Calculated properties

Compound; Case; Method; Remark; Result
short-circuited W(110)/Hf0.5Zr0.5O2(001)/W(110) capacitor with a polar Pca2_1 film; 8-cation-plane film, ordered cation arrangement, bcc W electrodes strained in-plane to match the film, sharp interfaces, single domain, P referenced to the cubic fluorite phase and pointing up, O interstitial between cation planes 6 and 7 counted from the bottom, 1 per 79 Å², charge-neutral supercell; PBEsol with a finer k-mesh on r2SCAN+rVV10 geometries; "not checked against measurements; the added atom left the layer that it was put in"; defect formation energy of the additional O, from O2 at 0 K, without corrections -2.41 eV
a shorted capacitor of polar (Pca21) Hf0.5Zr0.5O2 (001) between Ti-ended TiN(111) electrodes; 8 cation planes thick, ordered alloy, rock-salt TiN strained to fit the film, abrupt single-domain model, polarization counted from cubic fluorite, polarized from bottom to top, with one added O atom between cation planes 4 and 5 from the bottom, one per 79 Å², neutral cell; r2SCAN+rVV10; "not checked against measurements; the added atom left the layer that it was put in; the film became distorted at an interface"; "defect formation energy of the additional O, from O2 at 0 K, without corrections -4.93 eV; electrons transferred from defect to bottom-electrode atoms (Bader) -0.03; electron donation from the defect to the top electrode (TE) atoms by Bader partitioning 0.03; Bader charge of the added O -1.29 e"